Au2 Cd1 S3 Si1 Te1 [Cm, No. 8] by PET-MAD-S 1.6 (machine-learned potential) (remark: without LO-TO splitting) -> highest Γ-point phonon frequency 488 cm⁻¹
ordered Sn0.5Ge0.5O [P4/nmm, No. 129], +2% uniaxial strain parallel to [100] by r2SCAN+rVV10 (remark: without LO-TO splitting) -> highest Γ-point phonon frequency 556 cm⁻¹
ordered CdSn0.5Si0.5As2 [I-42m, No. 121], +1.2% uniaxial strain parallel to [100] by PBEsol (remark: without LO-TO splitting) -> highest Γ-point phonon frequency 381 cm⁻¹
CrTiSi3C5 [P3m1], -0.5% biaxial strain in the (0001) plane by r²SCAN (remark: without LO-TO splitting) -> highest Γ-point phonon frequency 835 cm⁻¹
Ga2 Ru1 [I4/mmm, No. 139] by PBEsol (remark: without LO-TO splitting) -> highest Γ-point phonon frequency 254 cm⁻¹
Lu1 O8 V2 Y1 [I-4, No. 82] by PBEsol (remark: without LO-TO splitting) -> highest Γ-point phonon frequency 830 cm⁻¹
Ca2NI [P63/mmc], +3% biaxial strain in the (10-10) plane by PBEsol (remark: without LO-TO splitting) -> highest Γ-point phonon frequency 453 cm⁻¹
O1 Sn1 [Pmn21, No. 31], (001)-plane biaxial strain: -2% by rVV10 (remark: without LO-TO splitting) -> highest Γ-point phonon frequency 472 cm⁻¹
Bi3 Ga3 In2 P2 [R3m, No. 160] by PBEsol (remark: without LO-TO splitting) -> highest Γ-point phonon frequency 323 cm⁻¹
Cd3 Mg1 Se6 Zn2 [P3m1, No. 156], +2.4% equibiaxial strain in (11-20), other strain components zero by HSE06 (remark: without LO-TO splitting) -> highest Γ-point phonon frequency 288 cm⁻¹
As3 Sc6 Se2 Te1 [C2/m, No. 12] by SevenNet-0 (machine-learned potential) (remark: without LO-TO splitting) -> highest Γ-point phonon frequency 210 cm⁻¹
SrPdO3 [C2/m] by PBEsol (remark: without LO-TO splitting) -> highest Γ-point phonon frequency 612 cm⁻¹
Ag2 Ba1 Mg1 [R-3m, No. 166] by MACE-MPA-0 (machine-learned potential) (remark: without LO-TO splitting) -> highest Γ-point phonon frequency 207 cm⁻¹
Al3 Pt1 Ti2 [P3m1, No. 156] by r²SCAN (remark: without LO-TO splitting) -> highest Γ-point phonon frequency 363 cm⁻¹
Mg1 Rh1 Zn1 [I4mm, No. 107] by PBEsol (remark: without LO-TO splitting) -> highest Γ-point phonon frequency 294 cm⁻¹
Cu1 Hf1 Sn1 [P63mc, No. 186], +2% uniaxial strain parallel to [1-100] by PBEsol (remark: without LO-TO splitting) -> highest Γ-point phonon frequency 212 cm⁻¹